Computed values

| Formula | System | Method | Remark | Result |
|---|---|---|---|---|
| InAs₀.₅P₀.₅/InAs₀.₃₁₂₅P₀.₆₈₇₅ (substrate: InAs(001)) | - | HSE06+SOC | - | barrier height for electrons going from the first layer to the second layer 0.082 eV; barrier height for holes going from the first layer to the second layer 0.036 eV; calculated band gap of the first layer 0.652 eV; calculated band gap of the second layer 0.770 eV |
| P substituting for Si at the NiSi(001)/Si(001) interface | 1.12×10¹⁴ cm⁻² | HSE06 | an idealized interface; the same calculation in r2SCAN failed its lab check | electron Schottky barrier height shift, doped minus undoped -0.17 eV |
| SiGe₃ covered by amorphous Hf₀.₈Al₀.₂O₁.₉ | - | r²SCAN with hybrid band edges | a learned potential made the glass; this method failed its lab check | conduction band discontinuity (insulator relative to the semiconductor) 2.418 eV; valence band discontinuity (barrier for holes) 3.154 eV |
| Pnma PbBr₂(001)/C2/m As₂Te₃(001) | - | r²SCAN+rVV10 with HSE06 band edges | - | barrier height for holes going from the film to the substrate -2.01 eV |